First-principles data

formula, symmetry, system, functional, remark, formation energy from the elements [eV per atom]
tetragonal BeAg2SnS4, I-42m, -, PBEsol, -, -0.4
orthorhombic CdMg2O3, Cmc2_1, -, SCAN+rVV10, doubtful: it includes the strain energy of another functional's geometry, -2.4
tetragonal Ca3LaY4C16, I4mm, -, PET-OMAD-S (machine-learned potential), -, -0.1
hexagonal La6IrSn2, P-62m, -, r2SCAN+SOC, doubtful: it includes the strain energy of another functional's geometry, -0.7
monoclinic Ba2SrIn2AsP3, Cm, -, HSE06, -, -0.9
tetragonal NbCu2, I4/mmm, -, PET-OMAD-S (machine-learned potential), -, 0.1
Mg10Ag12CdPb, C2/m, -, LDA, doubtful: it includes the strain energy of another functional's geometry, -0.2
CeRuAsO, P4/nmm, -, r2SCAN, doubtful: it includes the strain energy of another functional's geometry, -2.1
monoclinic Au2CuSn4, C2/m, -, r2SCAN+D3(BJ)-ATM, doubtful: it includes the strain energy of another functional's geometry, -0.1
tetragonal Fe4Al3, I4/mmm, -, HSE06, doubtful: it includes the strain energy of another functional's geometry, -0.2
V3Mn2Fe, P4/mmm, -, PET-OMat-S (machine-learned potential), -, -0.3
orthorhombic PbFe2HfO6, Pmn2_1, -, HSE06, not the ground state, -2.0
tetragonal Cs2ZnSnSe4, I-42m, -, LDA, -, -0.8
monoclinic ordered Mg0.4Zn0.6S, C2, -, PBEsol, -, -1.1
Hf2ZrCu5, I4/mmm, -, SOGGA, doubtful: it includes the strain energy of another functional's geometry, -0.1
orthorhombic ScAlTa2O8, Cmmm, -, r2SCAN+rVV10, -, -3.3
orthorhombic ordered In0.2Al0.8As0.6Sb0.4, Imm2, -, MS-B86bl, doubtful: it includes the strain energy of another functional's geometry, -0.3
Pd3Zn2Al2, R-3m, -, PBEsol, -, -0.6
tetragonal ordered Sr0.25Ca0.75Pd, P4/mmm, -, MACE-MPA-0 (machine-learned potential), -, -0.6
tetragonal Mg2Sc2Cu, I4/mmm, -, r2SCAN, -, -0.1
monoclinic Ba2SiSe2S2, P2_1/m, -, r2SCAN, -, -1.8
monoclinic ordered Na1.5Li0.5MnBr2Cl2, Pm, -, LDA, doubtful: it includes the strain energy of another functional's geometry, -1.4
Mg2CdZn2Se5, Imm2, -, PBEsol, -, -0.9
orthorhombic NaSi5Ge, Cmc2_1, -, MACE-MPA-0 (machine-learned potential), doubtful: it relaxed to a cell whose proportions differ from the given one's by over 8%, 0.0
hexagonal Sc3Cu4Si2, P-62m, -, MACE-MPA-0 (machine-learned potential), -, -0.5
trigonal Ba3RuFe2O9, P-3m1, -, HSE06, doubtful: it includes the strain energy of another functional's geometry, -2.0
orthorhombic Na3BaSr2AsSb2, Amm2, -, HSE06, -, -1.0
cubic TiPdCuIn, F-43m, -, r2SCAN, -, -0.4
trigonal Mg2Al2S3Te2, P-3m1, "sheet, 1 ML", LDA, -, -1.0
Sc3Se2S, Immm, -, N12, doubtful: it includes the strain energy of another functional's geometry, -1.6
tetragonal La4PdPt7Ag2Ga6, I-42m, -, HSE06, doubtful: it includes the strain energy of another functional's geometry, -1.0
monoclinic Mg4WTe3O16, C2, -, BEEF-vdW, doubtful: it includes the strain energy of another functional's geometry, -1.9